DFT results

Compound, Symmetry, Case, Theory, Result
Hf5AlRh4 intermetallic, "P4/mmm, #123", pressure: 4.5 GPa, r²SCAN, change in volume -2.604 %
CO2, Pbcn, at 4.5 GPa, CHGNet 0.3.0+D3(BJ) (machine-learned potential), lowest optical phonon at the zone centre (negative if imaginary) 57.23 cm⁻¹